## Ag2 Ba2 S2 Se1 (C2/m), -1.5% biaxial strain in the (001) plane
DSH results
theoretical electronic band gap: 2.49 eV